Calculated properties

L12 Ni3Ge(111) surface, film 10.2 angstroms in thickness by SevenNet-l3i5 (machine-learned potential) → surface energy 1.48 J/m2
Eu2H3Br (P-3m1), (11-20) surface, 4.0 Å film by PBEsol+SOC → surface energy 0.59 J/m2
ZnVO3(010) surface (Cmcm), film 5.1 angstroms in thickness by r2SCAN+rVV10 (remark: doubtful: it includes the strain energy of another functional's geometry) → surface energy 0.89 J/m2
Ho2SbO2(101) surface (I4/mmm), film 3.6 angstroms in thickness by PBEsol → surface energy 0.80 J/m2